DFT results

Ge3Sn8C [P3m1] (+3% biaxial strain in the (0001) plane, other dimensions held) was studied in PET-OMat-S (machine-learned potential), where its energy relative to the unstrained structure equals 15.16 meV/atom and its average in-plane stress (tensile positive) equals 2.530 GPa.